r²SCAN shifted to the HSE06 gap gives K3UO2F5 (I41/a) a direct absorption edge (α = 1 μm⁻¹) of 6.02 eV, a computed excess of the optical onset over the energy gap of 0.85 eV, a direct absorption edge (α = 10 μm⁻¹) of 6.16 eV, an α_dir(589 nm) of 0.00 per μm and an ideal PCE at 0.5 μm absorber thickness (direct transitions only) of 0.0 %.

r²SCAN+rVV10 shifted to the HSE06 gap gives C10H10N2S6Zn (C2/c) a direct absorption edge (α = 1 μm⁻¹) of 3.35 eV, a computed excess of the optical onset over the energy gap of 0.06 eV, a direct absorption edge (α = 10 μm⁻¹) of 3.75 eV, an α_dir(589 nm) of 0.00 per μm and an ideal PCE at 0.5 μm absorber thickness (direct transitions only) of 1.9 %.

r²SCAN shifted to the HSE06 gap gives Na2BeSiS4 (I-4) a direct absorption edge (α = 1 μm⁻¹) of 5.22 eV, a computed excess of the optical onset over the energy gap of 0.36 eV, a direct absorption edge (α = 10 μm⁻¹) of 5.45 eV, an α_dir(589 nm) of 0.00 per μm and an ideal PCE at 0.5 μm absorber thickness (direct transitions only) of 0.0 %.

r²SCAN+rVV10 shifted to the HSE06 gap predicts that BaICl (Pnma) has a direct absorption edge (α = 1 μm⁻¹) of 5.28 eV, a computed excess of the optical onset over the energy gap of 0.64 eV, a direct absorption edge (α = 10 μm⁻¹) of 5.86 eV, an α_dir(589 nm) of 0.00 per μm and an ideal PCE at 0.5 μm absorber thickness (direct transitions only) of 0.0 %.

r²SCAN+rVV10 shifted to the HSE06 gap gives C2H12Br4HgN6 (C2/c) a direct absorption edge (α = 1 μm⁻¹) of 4.07 eV, a computed excess of the optical onset over the energy gap of 0.04 eV, a direct absorption edge (α = 10 μm⁻¹) of 4.31 eV, an α_dir(589 nm) of 0.00 per μm and an ideal PCE at 0.5 μm absorber thickness (direct transitions only) of 0.0 %.

r²SCAN shifted to the HSE06 gap gives BaTiO3 (P-3m1) a direct absorption edge (α = 1 μm⁻¹) of 3.53 eV, a computed excess of the optical onset over the energy gap of 0.32 eV, a direct absorption edge (α = 10 μm⁻¹) of 3.98 eV, an α_dir(589 nm) of 0.00 per μm and an ideal PCE at 0.5 μm absorber thickness (direct transitions only) of 1.5 %.

r²SCAN shifted to the HSE06 gap gives Li8ZrO6 (R-3) a direct absorption edge (α = 1 μm⁻¹) of 6.93 eV, a computed excess of the optical onset over the energy gap of 0.28 eV, a direct absorption edge (α = 10 μm⁻¹) of 7.02 eV, an α_dir(589 nm) of 0.00 per μm and an ideal PCE at 0.5 μm absorber thickness (direct transitions only) of 0.0 %.

r²SCAN+rVV10 shifted to the HSE06 gap gives Cs2AsBr5 (I4mm) a direct absorption edge (α = 1 μm⁻¹) of 3.59 eV, a computed excess of the optical onset over the energy gap of 0.26 eV, a direct absorption edge (α = 10 μm⁻¹) of 3.63 eV, an α_dir(589 nm) of 0.00 per μm and an ideal PCE at 0.5 μm absorber thickness (direct transitions only) of 0.8 %.

r²SCAN+U shifted to the HSE06 gap gives Na3FeO3 (Cc) a direct absorption edge (α = 1 μm⁻¹) of 3.89 eV, a computed excess of the optical onset over the energy gap of 0.21 eV, a direct absorption edge (α = 10 μm⁻¹) of 4.51 eV, an α_dir(589 nm) of 0.00 per μm and an ideal PCE at 0.5 μm absorber thickness (direct transitions only) of 0.2 %.

r²SCAN+rVV10 shifted to the HSE06 gap predicts that PbInNpBr6 (P-31c) has a direct absorption edge (α = 1 μm⁻¹) of 4.24 eV, a computed excess of the optical onset over the energy gap of 0.77 eV, a direct absorption edge (α = 10 μm⁻¹) of 4.64 eV, an α_dir(589 nm) of 0.00 per μm and an ideal PCE at 0.5 μm absorber thickness (direct transitions only) of 0.2 %.

r²SCAN+rVV10 shifted to the HSE06 gap gives C18H46Cl2N2O2Si2 (P-1) a direct absorption edge (α = 1 μm⁻¹) of 6.98 eV, a computed excess of the optical onset over the energy gap of 0.39 eV, a direct absorption edge (α = 10 μm⁻¹) of 7.26 eV, an α_dir(589 nm) of 0.00 per μm and an ideal PCE at 0.5 μm absorber thickness (direct transitions only) of 0.0 %.

r²SCAN shifted to the HSE06 gap gives BiMgO2F (P4mm) a direct absorption edge (α = 1 μm⁻¹) of 3.98 eV, a computed excess of the optical onset over the energy gap of 0.55 eV, a direct absorption edge (α = 10 μm⁻¹) of 4.74 eV, an α_dir(589 nm) of 0.00 per μm and an ideal PCE at 0.5 μm absorber thickness (direct transitions only) of 0.0 %.

r²SCAN shifted to the HSE06 gap predicts that NaTa(BO3)2 (R-3) has a direct absorption edge (α = 1 μm⁻¹) of 6.03 eV, a computed excess of the optical onset over the energy gap of 0.34 eV, a direct absorption edge (α = 10 μm⁻¹) of 6.06 eV, an α_dir(589 nm) of 0.00 per μm and an ideal PCE at 0.5 μm absorber thickness (direct transitions only) of 0.0 %.

r²SCAN+rVV10 shifted to the HSE06 gap gives C2H4Cl2Pt (P-1) a direct absorption edge (α = 1 μm⁻¹) of 3.89 eV, a computed excess of the optical onset over the energy gap of 0.23 eV, a direct absorption edge (α = 10 μm⁻¹) of 4.80 eV, an α_dir(589 nm) of 0.00 per μm and an ideal PCE at 0.5 μm absorber thickness (direct transitions only) of 0.2 %.

r²SCAN shifted to the HSE06 gap gives Al2SnO4 (Ama2) a direct absorption edge (α = 1 μm⁻¹) of 4.73 eV, a computed excess of the optical onset over the energy gap of 0.05 eV, a direct absorption edge (α = 10 μm⁻¹) of 4.90 eV, an α_dir(589 nm) of 0.00 per μm and an ideal PCE at 0.5 μm absorber thickness (direct transitions only) of 0.0 %.

r²SCAN shifted to the HSE06 gap predicts that KTcF5 (C2/c) has a direct absorption edge (α = 1 μm⁻¹) of 4.44 eV, a computed excess of the optical onset over the energy gap of 0.92 eV, a direct absorption edge (α = 10 μm⁻¹) of 4.47 eV, an α_dir(589 nm) of 0.00 per μm and an ideal PCE at 0.5 μm absorber thickness (direct transitions only) of 0.0 %.

r²SCAN shifted to the HSE06 gap predicts that black dioptase (CuSiO3) (R-3) has a direct absorption edge (α = 1 μm⁻¹) of 4.38 eV, a computed excess of the optical onset over the energy gap of 0.07 eV, a direct absorption edge (α = 10 μm⁻¹) of 4.43 eV, an α_dir(589 nm) of 0.00 per μm and an ideal PCE at 0.5 μm absorber thickness (direct transitions only) of 0.0 %.

r²SCAN+U shifted to the HSE06 gap predicts that AcAl2CrO6 (C2/c) has a direct absorption edge (α = 1 μm⁻¹) of 4.73 eV, a computed excess of the optical onset over the energy gap of 0.11 eV, a direct absorption edge (α = 10 μm⁻¹) of 6.47 eV, an α_dir(589 nm) of 0.00 per μm and an ideal PCE at 0.5 μm absorber thickness (direct transitions only) of 0.0 %.

r²SCAN+rVV10 shifted to the HSE06 gap gives ZrOF2 (Pca21) a direct absorption edge (α = 1 μm⁻¹) of 6.18 eV, a computed excess of the optical onset over the energy gap of 0.23 eV, a direct absorption edge (α = 10 μm⁻¹) of 6.64 eV, an α_dir(589 nm) of 0.00 per μm and an ideal PCE at 0.5 μm absorber thickness (direct transitions only) of 0.0 %.

r²SCAN+rVV10 shifted to the HSE06 gap gives C15H21BrO (P21) a direct absorption edge (α = 1 μm⁻¹) of 5.57 eV, a computed excess of the optical onset over the energy gap of 0.08 eV, a direct absorption edge (α = 10 μm⁻¹) of 6.03 eV, an α_dir(589 nm) of 0.00 per μm and an ideal PCE at 0.5 μm absorber thickness (direct transitions only) of 0.0 %.

r²SCAN shifted to the HSE06 gap predicts that LiSrRuF6 (P312) has a direct absorption edge (α = 1 μm⁻¹) of 4.78 eV, a computed excess of the optical onset over the energy gap of 2.01 eV, a direct absorption edge (α = 10 μm⁻¹) of 7.14 eV, an α_dir(589 nm) of 0.00 per μm and an ideal PCE at 0.5 μm absorber thickness (direct transitions only) of 0.5 %.

r²SCAN shifted to the HSE06 gap gives Na5Zr2F13 (C2/m) a direct absorption edge (α = 1 μm⁻¹) of 8.89 eV, a computed excess of the optical onset over the energy gap of 0.30 eV, a direct absorption edge (α = 10 μm⁻¹) of 9.20 eV, an α_dir(589 nm) of 0.00 per μm and an ideal PCE at 0.5 μm absorber thickness (direct transitions only) of 0.0 %.

r²SCAN shifted to the HSE06 gap predicts that Rb3GdV2O8 (P-3m1) has a direct absorption edge (α = 1 μm⁻¹) of 5.06 eV, a computed excess of the optical onset over the energy gap of 0.12 eV, a direct absorption edge (α = 10 μm⁻¹) of 5.33 eV, an α_dir(589 nm) of 0.00 per μm and an ideal PCE at 0.5 μm absorber thickness (direct transitions only) of 0.0 %.

r²SCAN shifted to the HSE06 gap gives NaTl2GdF6 (I4/m) a direct absorption edge (α = 1 μm⁻¹) of 5.40 eV, a computed excess of the optical onset over the energy gap of 0.06 eV, a direct absorption edge (α = 10 μm⁻¹) of 5.74 eV, an α_dir(589 nm) of 0.00 per μm and an ideal PCE at 0.5 μm absorber thickness (direct transitions only) of 0.0 %.